Simulation summary

gas-phase reaction [InHCl2]2 → 2 InHCl2; a collision-limit estimate on r2SCAN-D4//PBE0-D3(BJ) (remark: not checked against measurements); log10 of an upper bound on the high-pressure rate constant in s⁻¹ at 200 °C: 4.1; log10 of an upper bound on the high-pressure rate constant in s⁻¹ at 300 °C: 6.6; log10 of an upper bound on the high-pressure rate constant in s⁻¹ at 400 °C: 8.4
bare (100) face of W, one impact of a neutral 15 eV He atom, incidence along the surface normal, impact parameter 0.93 Å with respect to first-layer W and 1.44 Å with respect to W at 1.5 Å depth, surface temperature 0 K, depth counted downward from the top host atom; r2SCAN molecular dynamics (remark: one trajectory, not a mean); slab KE at t = 0.5 fs: 0.00 eV; slab KE at t = 2.9 fs: 0.00 eV; slab KE at t = 5.3 fs: 0.00 eV; slab KE at t = 7.8 fs: 0.00 eV; slab KE at t = 10.5 fs: 0.04 eV; slab KE at t = 13.6 fs: 0.31 eV
hydrogen interstitial defect in amorphous In-Ga-Zn oxide of metal composition In:Ga:Zn = 3:1:2, 168-atom model no. 6; HSE06 (relaxed in HSE06) + transition-state theory with r2SCAN prefactors (remark: a learned potential made the glass; the activation energy is too high, to judge by measurements; the highest saddle's energy is only estimated; corrected for the glass's own relaxation); activation energy of diffusion for the defect in the +1 charge state, 100–400 °C: 1.07 eV; log10 of the frequency factor D_0 for diffusion in cm²/s, charge +1, 100–400 °C: -2.2
the reaction CH2CH* → CH2C* + H* on Si-terminated IrSi(011) (axes b < a < c); r2SCAN+rVV10//rev-vdW-DF2 (remark: not checked against measurements); surface reaction energy ΔE, each adsorbate in its own cell: 0.52 eV
RuAl (space group Pm-3m), Si migration by the vacancy mechanism, on Al's site, paired with a vacancy of Al; r²SCAN (remark: this method missed its lab check; a structure wasn't relaxed in its final electronic state; an upper bound; the vacancy wasn't relaxed in its final electronic state); diffusion activation energy at constant vacancy concentration: 3.26 eV
diamond cubic Si (space group Fd-3m), Be on Si's site, in its lowest form at each charge; HSE; ε(-1/-2) − E_VBM at ΔV/V = -1.5% (hydrostatic): 0.402 eV; ε(-1/-2) − E_VBM at ΔV/V = +1.5% (hydrostatic): 0.420 eV; defect level (-1/-2) above E_v with -2% biaxial strain in the (001) plane, in the energetically preferred orientation: 0.389 eV; defect level (-1/-2) above E_v with +2% biaxial strain in the (001) plane, in the energetically preferred orientation: 0.328 eV; ε(-1/-2) − E_VBM for the lowest-energy orientation under [110] uniaxial stress at -1% strain: 0.387 eV; ε(-1/-2) − E_VBM for the lowest-energy orientation under [110] uniaxial stress at +1% strain: 0.398 eV
amorphous oxide of In and Ga in the atomic ratio 1:5, Ga atom (bonded to 4 O; to 5 O without the defect; 2.17 Å from the defect) at an O vacancy holding one H (charge -1; as H on metal; the missing O was bonded to 3 Ga; nearest metals Ga at 1.8 Å, Ga at 1.9 Å, Ga at 2.2 Å, Ga at 3.3 Å and Ga at 3.9 Å); LAK on r2SCAN geometries (remark: such values missed their lab check; a learned potential made the glass; metals trap two of the electrons, and in HSE06 such forms are almost never as stable as charge +1); ⁷¹Ga quadrupole coupling C_Q (eQV_zz/h): 11.1 MHz
Sc,F-codoped polar orthorhombic ZrO2 (Pca2₁) with Sc on 12.5% of cation sites and F on 6.25% of anion sites, fully relaxed, one Zr28Sc4O60F4 SQS, uniform switching through the tetragonal P4_2/nmc structure; r²SCAN (remark: not checked against measurements); polarisation switching barrier: 51.3 meV per formula unit; total energy change on polarization reversal with the dopant configuration frozen: 7.2 meV per formula unit; switched charge density along c divided by two (P_s): 47.2 μC cm⁻²
gaseous AlClBr2, name: dibromochloroaluminium; ωB97M-V//ωB97X-D3(BJ); Al 3s contribution to the orbital occupied by the extra electron at the optimized anion geometry: 37 %; Al 3p contribution to the orbital occupied by the extra electron at the optimized anion geometry: 26 %; Br 4p contribution to the orbital occupied by the extra electron at the optimized anion geometry: 20 %; Cl 3p contribution to the orbital occupied by the extra electron at the optimized anion geometry: 8 %; contribution from outside the free atoms' occupied shells to the extra electron's orbital in the optimised anion: 9 %; rms radius of the added electron's orbital at the anion equilibrium geometry: 2.1 angstrom
reaction Ru(Cp)* + O* → Ru* + cyclo[CH(O)CHCHCHCH]* on Ru(10-11); r2SCAN+rVV10//rev-vdW-DF2 (remark: the same calculation in rev-vdW-DF2 missed its lab check; the path may rise further; a lower path, on which other bonds change too, may exist; only an estimate, as no saddle converged); E_a relative to separately adsorbed reactants: 2.56 eV
the reaction Al(C2H5)3Cl* + TiCpCl2* → Ti(C2H5)CpCl2* + Al(C2H5)2Cl* on Al-terminated γ-TiAl(110); RPBE//rev-vdW-DF2 (remark: may include the slab's own magnetism; a lower path, on which other bonds change too, may exist; only an estimate, as no saddle converged; further bonds break past the saddle); E_a relative to separately adsorbed reactants: 2.03 eV
amorphous In-Ga-Zn oxide (In:Ga:Zn = 1:3:2), O atom (bonded to 1 In, 1 Ga and 1 Zn; 2.83 Å from the defect) at an O vacancy (charge 0; the missing O was bonded to 2 In, 1 Ga and 1 Zn; nearest metals In at 1.8 Å, In at 1.9 Å, Ga at 2.2 Å, Zn at 2.5 Å and Ga at 3.6 Å); r²SCAN (remark: not checked against measurements; a learned potential made the glass; with the core hole its sign may differ); O 1s XPS binding energy shift (initial-state approximation) referenced to the mean of all O sites in the defect-free film: -0.26 eV; O 1s BE shift (initial state only, same atom, defective minus pristine): -0.04 eV